First-principles data

At the r2SCAN+U level, Ba2FeMoO6 (space group Immm) shows an electron mass (along b) of 0.96 m_e, an electron mass (along a) of 1.2 m_e and an electron mass (along c) of 4.2 m_e.
According to r²SCAN, tetragonal K<sub>2</sub>CaSnSe<sub>4</sub> (space group I-42m, #121) has a r2SCAN gap without the coupling of 2.39 eV.
At the r²SCAN level, Zr3N4 (space group Fd-3m) shows a nearest neighbours (Zr–N) of 2.10 Å.
According to r2SCAN+U+rVV10 shifted to the HSE06 gap, triclinic TlMnFeCl<sub>5</sub> (space group P-1, #2) has an onset of direct absorption at 1 per μm of 3.73 eV, a theoretical onset above band gap of 0.25 eV, an onset of direct absorption at 10 per μm of 5.28 eV, a direct absorption at 589 nm of 0.00 per μm and an efficiency of an ideal solar cell 0.5 μm thick by direct absorption of 0.5 %.
At the r2SCAN+rVV10 level, monoclinic Ba<sub>6</sub>Sb<sub>2</sub>PS (space group P2<sub>1</sub>/c, #14) shows a net spin moment (with spin-orbit coupling) of 0.97 μB per formula unit.
According to r2SCAN+rVV10, SrTe2F10 (space group C2/c) has a hole density of states mass of 5.4 m_e, an effective density of valence states at 300 K of 3.2e+20 per cm³ and a distance to the next valence band of 0.00 eV.
At the r²SCAN level, orthorhombic CoPt<sub>3</sub> (space group Pmmm, #47) shows a states at the Fermi level per eV per atom of its element (Co 3d) of 0.97 and a states at the Fermi level per eV per atom of its element (Pt 5d) of 0.73.
At the r²SCAN level, Ba2Cu3O4Br2 (space group I4/mmm) shows an elastic constant (C11) of 165 GPa, an elastic constant (C12) of 72.9 GPa, an elastic constant (C13) of 29.0 GPa, an elastic constant (C33) of 43.1 GPa, an elastic constant (C44) of 14.8 GPa and an elastic constant (C66) of 32.3 GPa.